Calculated properties

Within HSE06 on r2SCAN geometries, SnO2 (P42/mnm) with S on 2.08% of the O sites (1.1×10²¹ cm⁻³) (periodic array of neutral dopants, at the undoped r2SCAN lattice, site symmetry m, no spin-orbit coupling) (remark: not checked against measurements; another form is close in energy, and other methods may prefer it) is found to have a calculated mean energy of the second-lowest impurity band in the gap (above the valence band edge) of 0.66 eV, a calculated bottom of the second-lowest impurity band in the gap (above the valence band edge) of 0.63 eV, a calculated top of the second-lowest impurity band in the gap (above the valence band edge) of 0.68 eV, a filling of the second-lowest impurity band in the gap of 100 %, a share on S of the second-lowest impurity band in the gap of 50 % and a share on S's neighbors of the second-lowest impurity band in the gap of 3 %.